{"compound": "Cu₆₄La₂₃Ti₁₃ glass", "method": "DFT (r2SCAN)", "remark": "a learned potential made the glass", "mass density [g/cm3]": 7.174, "average bond length [angstrom]": 2.898, "formation energy [eV/atom]": -0.0462}
{"compound": "Si₀.₅₈Y₀.₃₇Al₀.₀₅O₀.₈₂N₀.₆₅ glass", "method": "DFT (r2SCAN)", "remark": "a learned potential made the glass", "static dielectric constant": 12.6}
{"compound": "Si₀.₂C₀.₁₅N₀.₁₅H₀.₅ glass (2.166 g/cc)", "method": "r2SCAN with HSE06's shift", "remark": "a learned potential made the glass; this method failed a lab check: refractive index", "index of refraction at 633 nm": 2.058}
{"compound": "amorphous Sb55P15Te23S7", "method": "r2SCAN with HSE06's shift", "remark": "a learned potential made the glass; this method failed a lab check: Tauc gap, between like materials", "calculated E_Tauc [eV]": 0.315}